{"formula": "4H-CSi", "case": "Ga_Si-O_C pair, 4H polytype, charge 0, spin 1/2, on the hexagonal site of Si and the quasi-cubic site of C, about C1 symmetry, nucleus: C with 4 Si at 1.88 to 1.89 Å, 4.58 Å from the atom with the most spin", "xc": "DD-PBE0 on HSE06 geometries", "isotropic ¹³C hyperfine coupling constant [MHz]": 30.1, "¹³C anisotropic hyperfine parameter b (A∥ = a + 2b) [MHz]": 1.25, "N↑ − N↓ in the atom's Voronoi cell [electrons]": 0.017}
{"formula": "C", "sg": "No. 227", "case": "B_C-O_C pair, charge -2, spin 1/2, about C1 symmetry, nucleus: C with 3 C at 1.47 to 1.49 Å, with the most spin", "xc": "DD-PBE0 on HSE06 geometries", "isotropic ¹³C hyperfine coupling constant [MHz]": 171, "¹³C anisotropic hyperfine parameter b (A∥ = a + 2b) [MHz]": 64.3, "N↑ − N↓ in the atom's Voronoi cell [electrons]": 0.537}